Calculated properties

Calculations on TaV5W4 (space group #123) with PET-MAD-S 1.6 (machine-learned potential) yield a c44 of 61.98 GPa, a Hill-averaged Poisson ratio of 0.340, a longitudinal acoustic velocity (polycrystalline average) of 4.703 km/s, a shear sound speed (polycrystalline) of 2.317 km/s and a Debye temperature from elastic constants of 315.0 K.
Calculations on a Ni_Zn center (9-fold site) in Y2PtZn5 (space group #11) (1 in 20) with HSE06 yield a substitutional energy of 0.08 eV.
Calculations on Hg2Zn4SeTe5 (space group #8) with HSE06 yield a computed largest eigenvalue gap in the neighborhood of the Fermi level of 1.097 eV and a computed occupied-unoccupied gap of 1.097 eV.
With rMS-RPBEl, we obtain for the (110) surface plane of VO2(R) (12.8 Å film) (remark: doubtful: it includes the strain energy of another functional's geometry) a γ_surf of 0.10 J/m2.